| Compound | System | Functional | Remark | Core-level Cd 3d binding-energy shift (relative to Cd on In's site at charge -1) [eV] |
|---|---|---|---|---|
| indium phosphide (InP) | selenium–cadmium defect pair (Se_P–Cd_In), charge 0, atom: Cd with 3 P at 2.52 Å and 1 Se at 2.77 Å, part of the defect | PBEsol ΔSCF on r²SCAN geometries | such values missed their lab check, which had only other elements; one k-point can split like atoms by about 0.3 eV | 0.46 |